- trigonal RuPt (P3̄m1, #164), on the lattice of RuNi: HSE06 DOS near EF (about ±0.2 eV) 0.803 states/eV per atom, mean magnitude of the group velocity on the Fermi surface 5.040 10⁵ m/s
- rhombohedral In₅N₄ (R3̄m, #166): vdW-DF3-opt1 DOS near EF (about ±0.2 eV) 0.084 states/eV per atom
- hexagonal GaSi₅ (P6̄m2, #187): PBEsol DOS near EF (about ±0.2 eV) 0.436 states/eV per atom, direction-averaged Drude plasma frequency 13.19 eV, free-carrier plasma energy in the ab plane 14.23 eV, Drude plasma frequency for light polarized along c 10.79 eV, direction-averaged ρλ 4.661 10⁻¹⁶ Ω m², resistivity–mean free path product in the basal plane 4.116 10⁻¹⁶ Ω m²
- tetragonal RhNi₂Sn (P4/mmm, #123): PBEsol DOS near EF (about ±0.2 eV) 1.071 states/eV per atom, mean magnitude of the group velocity on the Fermi surface 2.134 10⁵ m/s, spin polarization near the Fermi level -19.19 %, GH 84.60 GPa, Young's modulus (Voigt–Reuss–Hill average) 222.6 GPa, C11 288.4 GPa
- Heusler ScPd₂Sn, +3% uniaxial strain along [001], other dimensions held: PBEsol+SOC DOS near EF (about ±0.2 eV) 0.504 states/eV per atom, mean magnitude of the group velocity on the Fermi surface 4.806 10⁵ m/s
- tetragonal Y₂IrSi₂ (P4/mbm, #127): AM05 DOS near EF (about ±0.2 eV) 0.496 states/eV per atom
- hexagonal Mg₄IrCuGe₂ (P6̄m2, #187): LDA DOS near EF (about ±0.2 eV) 0.264 states/eV per atom
- monoclinic TiY₃N₄ (Pm, #6): LDA DOS near EF (about ±0.2 eV) 0.318 states/eV per atom
- tetragonal La₂AlCd (P4/mmm, #123), on the lattice of La2InCd: r2SCAN DOS near EF (about ±0.2 eV) 0.702 states/eV per atom, mean magnitude of the group velocity on the Fermi surface 3.028 10⁵ m/s
- monoclinic La₄AsPI₄ (C2/m, #12), on the lattice of La4AsPBr4: rev-vdW-DF2 DOS near EF (about ±0.2 eV) 0.315 states/eV per atom
- trigonal TiRu₂MoN₄ (P3m1, #156): HSE06 DOS near EF (about ±0.2 eV) 0.390 states/eV per atom
- orthorhombic LaScNi₂Al₄ (Amm2, #38): HSE06 DOS near EF (about ±0.2 eV) 0.474 states/eV per atom